DFT results

substitutional N at the O site in a-InGaZnO with In:Ga:Zn = 1:4:1, at an O site originally bonded to Ga at 1.83 Å, Ga at 1.87 Å, Ga at 1.97 Å / r2SCAN meta-GGA (remark: a learned potential made the glass; not checked against measurements, and a related check on crystals missed; one site in one model) / reaction energy ΔE for V_O (charge 0) + ½N$_2$ → filled site (charge -1) with E$_F$ at the conduction band minimum (negative if favourable): -0.62 eV / reaction energy ΔE for V_O (charge +2) + ½N$_2$ → filled site (charge -1) with E$_F$ at the conduction band minimum (negative if favourable): -0.89 eV
amorphous Si3N4 with 4.3 NH2 and 4.3 NH per nm², reaction N-H* + Ru(dmpd)2 → N-Ru(dmpd)* + Hdmpd (Ru(dmpd)2 = bis(2,4-dimethylpentadienyl)ruthenium) at a full inhibitor layer of acetylacetone (enol) (bound by Hacac + NH2* → C5H7O2* + NH3; 3.4 per nm²), 1.16 nm² cell, gas at 10 Pa / transition-state theory on optB88-vdW//r2SCAN+rVV10 (remark: not checked against measurements; from a constrained structure, not a true saddle; its edge-sharing tetrahedra may be unusually reactive; one patch of a glass that a learned potential made; the final products' energy is unknown; the slab has a lower form; with estimated vibrations) / log10 of the site-normalised net rate (s⁻¹) at 150 °C, parallel reactions not considered: -106.0 / log10 of the site-normalised net rate (s⁻¹) at 250 °C, parallel reactions not considered: -86.2 / log10 of the site-normalised net rate (s⁻¹) at 350 °C, parallel reactions not considered: -72.7
rhodium aluminide [Pm-3m], free-standing (100) nanofilm (thickness 1.94 nm), 13 atomic layers, both faces Al-terminated / r2SCAN meta-GGA (remark: magnetic here, unlike the bulk, perhaps spuriously) / largest local magnetic moment on any atom: 0.28 Bohr magnetons / min. on-site moment μ$_{min}$ (negative if antiparallel to μ$_{max}$): 0.00 Bohr magnetons / Σμ_i over all atoms in the 13-atom cell: 0.96 Bohr magnetons
polar orthorhombic (Pca21) Hf0.5Zr0.5O2 with Ba on 3.12% of the cation sites and compensating vacancies on 1.56% of the O sites, (111) film at -1% biaxial strain, one quasi-random Zr16Hf15BaO63 cell, single domain, axis 1 the long one and 3 along the polarization as counted from fluorite / r2SCAN+rVV10 (remark: not checked against measurements) / d$_{33}$,f along the film normal: -3.18 pm/V